First-principles data

HSE gives the C interstitial in glassy AlN (atomic ratio Al:N = 50:50) (⟨…⟩ over sites) (remark: this method failed its lab check in oxides; a learned potential made the glass; often metastable) a transition level above valence band (+3/+2) of -0.09 eV, a transition level below conduction band (+3/+2) of 3.61 eV, a transition level above valence band (-2/-3) of 3.59 eV and a transition level below conduction band (-2/-3) of -0.08 eV. HSE gives a Cl dopant on an O site in glassy SiO (atomic ratio Si:O = 33.3:66.7) (⟨…⟩ over sites) (remark: this method failed its lab check; a learned potential made the glass; HSE06 spreads holes too much in silica; the carrier often lies away from the defect) a transition level above valence band (+1/0) of 5.00 eV and a transition level below conduction band (+1/0) of 2.49 eV. HSE gives Ir on Hf's site in amorphous HfSiO4 (mean over sites) (remark: this method failed its lab check; a learned potential made the glass) a transition level above valence band (+1/0) of 1.58 eV, a transition level below conduction band (+1/0) of 4.36 eV, a transition level above valence band (0/-1) of 2.48 eV, a transition level below conduction band (0/-1) of 3.46 eV, a transition level above valence band (-1/-2) of 4.07 eV and a transition level below conduction band (-1/-2) of 1.87 eV. HSE gives a Be dopant on a Zr site in glassy ZrO (atomic ratio Zr:O = 33.3:66.7) (⟨…⟩ over sites) (remark: this method failed its lab check; a learned potential made the glass; the carrier often lies away from the defect) a transition level above valence band (0/-1) of 2.01 eV, a transition level below conduction band (0/-1) of 3.20 eV, a transition level above valence band (-1/-2) of 1.18 eV, a transition level below conduction band (-1/-2) of 4.03 eV, a transition level above valence band (0/-2) of 1.60 eV and a transition level below conduction band (0/-2) of 3.61 eV.